hR3-calcium disilicide
functional: GGA-PBEsol
ΔEf: -0.41 eV/atom
measured: CaSi2 (C12, R-3m): formation enthalpy = -151 kJ/mol (298 K)

TiNbGe4 (F222)
functional: PET-MAD-S 1.6 (machine-learned potential)
bulk elastic modulus: 122 GPa